DFT results

r2SCAN+rVV10 predicts that AlMe2Cl adsorbed on bare diamond(100), with symmetric dimers (2×1) (associative (non-dissociative) adsorption at 0.99 nm⁻²) (remark: this method missed its lab check; partly dissociated, with a bond stretched by over 18%; at best metastable, as a reacted form is lower in r2SCAN+rVV10) has an adsorption energy (against half a free [AlMe2Cl]2 molecule) of -0.91 eV.

RPBE on rescaled rev-vdW-DF2 geometries predicts that Si* on Rh(110) (1.6 × 10¹⁴ Si atoms/cm², lowest-energy position) (remark: the same calculation in rev-vdW-DF2 missed its lab check on pure metals) has an adsorption energy (Si taken from solid Si, negative if exothermic) of -1.79 eV.